r2SCAN predicts that an O atom (bonded to 1 Ga and 3 Zn; 2.97 Å from the defect) at an O vacancy (charge +2; the missing O was bonded to 1 In, 2 Ga and 1 Zn; nearest metals In at 1.9 Å, Ga at 2.2 Å, Zn at 2.2 Å, Ga at 2.3 Å and Zn at 2.9 Å) in amorphous indium gallium zinc oxide with an atomic ratio of In:Ga:Zn = 2:1:1 (remark: not checked against measurements; a learned potential made the glass; without the cell's charged background, about 0.2 eV higher per unit of positive charge; with the core hole its sign may differ) has an initial-state contribution to the O 1s binding energy shift from the average over O atoms in the defect-free film of 0.24 eV and a defect-induced initial-state shift in the O 1s binding energy of the same atom of 0.05 eV.
r²SCAN with half a core hole gives an O atom (neighbours Ga at 1.88 Å (which has 5 O), In at 2.03 Å (4 O), In at 2.28 Å (6 O), In at 2.31 Å (6 O); 3.87 Å from the defect) at an O vacancy (charge +2; the missing O was bonded to 2 In and 1 Ga; nearest metals Ga at 2.0 Å, In at 2.0 Å, In at 2.5 Å, In at 3.4 Å and In at 3.4 Å) in amorphous In-Ga-O with In:Ga = 2:1 (remark: such values missed their lab check; a learned potential made the glass) an E_onset(with defect) − E_onset(without defect) for the same atom's O K-edge absorption of -0.41 eV and a change in oxygen K-edge X-ray absorption centroid energy from that of the same atom without the defect of -0.17 eV.